Simulation summary

Crystal & Space group & System & Method & Remark & Result & expt. \\
\hline
bare Ru(0001) slab & - & Cl atom (in ClMoO; bonded to Mo) of reacted MoOCl4 (split into ClMoO (on Ru) and 3 × Cl (on Ru)), surface coverage 0.99 nm⁻² & r2SCAN ΔSCF on r2SCAN+rVV10 geometries & its lab check passed, but had no case like this; other products may be lower & chlorine 2p3/2 electron binding energy below the Fermi level after calibration against a single experimental peak 198.28 eV & - \\
the aqueous cleavage of the Si-H bond of Si(GeH3)2(SiH3)-H (a cluster model of SiGe) by HF & - & 3 further explicit waters, etchant at 1 mol/L, associative path & LC-ωPBE-D3(BJ)/SMD//B3LYP-D4 & this method missed its lab check & Gibbs free energy barrier at 25 °C (largest rise from the reactants or any preceding minimum) 92.2 kJ mol⁻¹; log₁₀(k$_{TST}$/s⁻¹) per bond (25 °C, [etchant] = 1 M) -3.4 & - \\
amorphous SiO2 with 4.1 OH per nm² & - & reaction AlMe2(OiPr) → AlC4H10O* + CH3* (AlMe2(OiPr) = isopropoxodimethylaluminium), 1.45 nm² cell, gas at 10 Pa & transition-state theory on optB88-vdW//r2SCAN+rVV10 & r2SCAN+rVV10 missed its lab check on sticking probabilities; one patch of a glass that a learned potential made; the adsorbed and transition states count from slightly different forms of the surface; the slab has a lower form; with estimated vibrations & log10 of the rate constant from the adsorbed state in s⁻¹ at 250 °C -23.4 & - \\
indium gallium oxide (amorphous, 1 In per 1 Ga) & - & O atom (bonded to 2 In and 1 Ga; 3.19 Å from the defect) at an O vacancy (charge +2; the missing O was bonded to 2 In and 1 Ga; nearest metals In at 2.2 Å, In at 2.2 Å, Ga at 2.3 Å, Ga at 3.5 Å and Ga at 3.5 Å) & r²SCAN & not checked against measurements; a learned potential made the glass; without the cell's charged background, about 0.2 eV higher per unit of positive charge; with the core hole its sign may differ & initial-state ΔBE(O 1s) vs. the O mean in the defect-free film 0.21 eV; initial-state O 1s core-level shift (CLS) from the same atom's binding energy in the pristine structure 0.20 eV & - \\
titanium disilicide(111) surface & No. 70 & outer planes as cut: Ti/Ti/Si/Si at depths of 0.0/0.9/1.3/2.2 Å, axes: 4.8 × 8.3 × 8.5 Å & r2SCAN+rVV10//rev-vdW-DF2 & not checked against measurements & electron work function 3.26 eV & TiSi2 (Fddd): work function = 3.95 eV \\
amorphous InGaZnO4 (cooled at 3 K/ps) & - & O atom (of a hydroxyl; neighbours Zn at 2.02 Å (which has 4 O), In at 2.17 Å (5 O), In at 2.32 Å (5 O); H at 0.990 Å; 0.99 Å from the defect) at interstitial H (charge -1; as a hydroxyl; nearest metals In at 2.5 Å, Zn at 2.6 Å, In at 2.6 Å, Ga at 2.8 Å and Zn at 2.8 Å) & LAK ΔSCF on r2SCAN geometries & a learned potential made the glass; it may ionize in a larger cell; metals trap two of the electrons, and in HSE06 such forms are almost never as stable as charge +1; without the cell's charged background, about 0.2 eV higher per unit of positive charge & E$_{B}$(O 1s) − ⟨E$_{B}$(O 1s, defect-free film)⟩ 1.85 eV & - \\
fluorinated (010)-oriented beta-phase Ga$_{2}$O$_{3}$, fluorine areal density 11.6×10¹⁴ cm⁻² & - & ligand transfer F* + HCl → Cl* + HF, which hands Cl to a top Ga atom (originally bonded to 3 F and 2 O), surface area of 1.37 nm² per cell & r2SCAN+rVV10 & the saddle covers only a later part of the step; the saddle may be that of another motion; the surface is metastable, as it has a lower form & Bader charge of the reacting F atom at the transition state -0.72 e; Bader charge of the reacting H atom at the transition state 0.75 e; Bader charge of the reacting Cl atom at the transition state -0.57 e & - \\
Cu-doped Rh(110) (one substitutional dopant, site 4.0 Å below the surface) & - & - & rev-vdW-DF2 & this method missed its lab check on pure metals & Cu_Rh defect formation energy with chemical potentials from solid Cu and solid Rh 0.30 eV; segregation energy E$_{seg}$ with respect to the same type of site at a depth of 5.2 Å (negative if this site is favoured) -0.01 eV & - \\
*BH$_{3}$ → *BH$_{2}$ + *H over Ni(111) & - & - & rev-vdW-DF2 & - & TS B···H distance (bond cleavage) 1.63 Å; magnitude of the TS imaginary frequency with the slab atoms held fixed 522 1/cm; q$_{ads}$(TS), net Bader charge -0.22 e; ZPE(TS) − ZPE(reactant state) -0.08 eV & - \\
AlMe2Cl adsorbed on bare monoclinic HfO2(001) & - & adsorbed as the whole molecule, 0.95 per square nanometre & ωB97M-V//r2SCAN+rVV10 & not checked against measurements; counts from the monomer, though the vapour can be largely dimers; the surface is metastable, as it has a lower form; a bond of the surface opens & electronic adsorption energy ΔE$_{ads}$, exothermic negative -3.39 eV & - \\
bare Mo(110) slab & - & surface Mo atom (bonded to 10 Mo, and to N of the adsorbate; 0.1 Å above the adsorbate-free surface's top heavy atom; one of 3 alike) beside the adsorbed product of the step NMe2* → NMe* + CH3* (earlier: NMe2 is adsorbed alone), surface coverage 0.89 nm⁻² & r2SCAN ΔSCF on r2SCAN+rVV10 geometries & its lab check passed, but had no case like this; the product may have lower forms & molybdenum 3d5/2 electron binding energy below the Fermi level after calibration against a single experimental peak 227.87 eV; Mo 3d5/2 core-level shift with respect to the substrate line -0.02 eV; Mo 3d5/2 CLS in the initial-state approximation, relative to the substrate peak 0.09 eV; final-state (screening) contribution to the Mo 3d5/2 binding energy shift from the substrate line -0.11 eV & - \\
germanium & No. 227 & ordered alloy formed by replacing 1 out of every 2 Ge atoms with Sn, neutral GeSn supercell, space group F$\bar{4}$3m, uniaxial tension along [111], all other stress components relaxed & r²SCAN & - & E$_{strain}$ at tensile strain ε = 1% 1.0 meV atom⁻¹; E$_{strain}$ at tensile strain ε = 2.5% 5.9 meV atom⁻¹; E$_{strain}$ at tensile strain ε = 5% 22.3 meV atom⁻¹; E$_{strain}$ at tensile strain ε = 7.5% 48.0 meV atom⁻¹; E$_{strain}$ at tensile strain ε = 10% 81.4 meV atom⁻¹; E$_{strain}$ at tensile strain ε = 12.5% 121.6 meV atom⁻¹ & - \\
clean (100)-oriented TiN surface & - & reaction [C2H3O2]* + Ru(EtCp)(dmpd) → dmpd* + [C2H3O2]Ru(EtCp)* (Ru(EtCp)(dmpd) = (2,4-dimethylpentadienyl)(ethylcyclopentadienyl)ruthenium) at a full inhibitor layer of acetic acid (bound by AcOH → C2H3O2* + ½ H2; 5.6 per nm²), A = 1.78 nm² per cell & rev-vdW-DF2//r2SCAN+rVV10 & not checked against measurements; from a constrained structure, not a true saddle & apparent activation energy relative to the separated reactants 5.38 eV & - \\
short-circuited Ru(0001)/Pca2_1-Hf$_{0.5}$Zr$_{0.5}$O$_{2}$(001)/Ru(0001) heterostructure & - & 8 cation planes thick, ordered alloy, hcp Ru strained to fit the film, abrupt single-domain model, polarization counted from cubic fluorite, at the interface that the polarization points toward & r2SCAN+rVV10 & not checked against measurements; the electrode is strained by up to 5.9% & number of contacts from film Hf to electrode Ru, normalized by interface area 15.1 per nm²; shortest contact distance between film Hf and electrode Ru atoms 2.77 Å; average Hf(film)–Ru(electrode) bond length 3.17 Å & - \\
indium zinc oxide (amorphous, 1 In per 2 Zn) & - & O atom (bonded to 3 In and 1 Zn; 3.10 Å from the defect) at an O vacancy holding one H (charge -1; as H on metal; the missing O was bonded to 4 In; nearest metals In at 1.9 Å, In at 2.2 Å, In at 2.3 Å, In at 2.7 Å and Zn at 2.9 Å) & r²SCAN & such values missed their lab check; a learned potential made the glass; it may ionize in a larger cell; metals trap two of the electrons, and in HSE06 such forms are almost never as stable as charge +1 & electric quadrupole coupling constant C_Q of the O-17 nucleus -2.05 MHz; asymmetry parameter η of the electric field gradient tensor 0.32 & - \\
the reaction CHNH* → CH* + NH* on Hf/N-terminated HfN(100) & - & - & r2SCAN+rVV10//rev-vdW-DF2 & the same calculation in rev-vdW-DF2 missed its lab check; the program warned about an electronic state; a much lower path may exist & activation energy (E$_{a}$) relative to the adsorbed reactant state 2.06 eV & - \\
an S vacancy near the interface of h-BN on monolayer MoS2 & - & 1.5 Å into the monolayer MoS2 from interface 1, total charge 0, reaction: the S vacancy + H2 → 2 H on its cations & HISS & one path at one site in one model; may include a change elsewhere in the stack; a lower spin state wasn't relaxed; not checked against measurements & ΔE‡ (forward) 0.10 eV; barrier height for the reverse reaction 0.93 eV; energy of the final state relative to the initial state -0.83 eV & - \\
bare Co(0001) & - & Mo atom (bonded to 5 Cl, and to 4 Co of the surface) of intact adsorbed MoCl5, coverage 1.19 per nm² & r2SCAN ΔSCF on r2SCAN+rVV10 geometries & its lab check passed, but had no case like this; its calibration, in a metal, may not carry over; at best metastable, as a reacted form is lower; about the mean of a spin-split line; may include a change of magnetic state; less sure for a transition metal in a compound & molybdenum 3d5/2 electron binding energy below the Fermi level after calibration against a single experimental peak 228.23 eV & - \\
layered hexagonal phase of Ga$_{0.75}$Sc$_{0.25}$N with a lanthanum cation fraction of 12.5%, constrained to stay flat & - & no applied stress, one SQS realization with cell contents Ga$_{30}$Sc$_{12}$La$_{6}$N$_{48}$ & r2SCAN+rVV10 & - & Q$_{Bader}$(Ga), mean 1.62 e; Q$_{Bader}$(La), mean 1.82 e; Q$_{Bader}$(Sc), mean 1.90 e; Q$_{Bader}$(N), mean -1.72 e & - \\
wurtzite aluminum nitride & - & point defect C$_{i}$, charge state -2, Cs symmetry & r²SCAN & - & bond length r(C–N) in the defect centre 1.535 Å; net μ$_{spin}$ 0 μ_B & - \\
the gas-phase ion-pair formation e⁻ + SiCl2Br2 → SiCl2Br⁺ + Br⁻ + e⁻ & - & - & PBE0-D3(BJ)//ωB97X-D3(BJ) & not checked against measurements & minimum energy thermochemically required for the reaction at 0 K 8.37 eV & - \\
gas-phase reaction SnH3(SiMe3) → SnH3 + SiMe3 & - & - & a collision-limit estimate on ωB97M-V//PBE0-D3(BJ) & not checked against measurements & log10 of the upper-bound first-order rate constant (s⁻¹) in the high-pressure limit at 200 °C -13.6; log10 of the upper-bound first-order rate constant (s⁻¹) in the high-pressure limit at 300 °C -8.1; log10 of the upper-bound first-order rate constant (s⁻¹) in the high-pressure limit at 400 °C -4.2 & - \\
single gas-phase pair of neutral Cu and La atoms & - & head-on impact, CM-frame energies, lowest electronic state obtained & scalar-relativistic MP2 & not checked against measurements & distance of closest approach at 100 eV 1.089 Å; distance of closest approach at 300 eV 0.870 Å; distance of closest approach at 1000 eV 0.643 Å; distance of closest approach at 3000 eV 0.4593 Å & - \\
bare m-ZrO$_{2}$($\bar{1}$11) surface & - & Si atom (in C3H9Si; bonded to 3 C, and to O of the surface) of reacted SiMe3Cl (split into C3H9Si (on O) and Cl (on Zr)), surface coverage 0.75 nm⁻² & r2SCAN ΔSCF on r2SCAN+rVV10 geometries & its lab check passed, but had no case like this; other products may be lower & Si 2p3/2 XPS binding energy referred to the vacuum level of the surface before adsorption and calibrated to a single measured peak 105.87 eV & - \\